First-principles data

Nb-Ir-Rh compound Nb5IrRh4 in P4/mmm, #123, (101) facet, 11.2 Å thick
functional: DFT-HSE06
density of states within about 0.2 eV of the Fermi level: 0.569 states/eV per atom

Sc-Ir-Ga compound ScIrGa in Pnma, #62, (001) facet, 15.0 Å thick
functional: r2SCAN+SOC
density of states within about 0.2 eV of the Fermi level: 0.530 states/eV per atom

Ca-Ni-In compound CaNi2In2 in C2/m, #12, (010) facet, 9.9 Å thick
functional: DFT-r2SCAN
remark: doubtful
density of states within about 0.2 eV of the Fermi level: 0.686 states/eV per atom

Sr-Ni-Ga compound SrNiGa3 in I4mm, #107, (100) facet, 6.4 Å thick
functional: DFT-HSE06
density of states within about 0.2 eV of the Fermi level: 0.461 states/eV per atom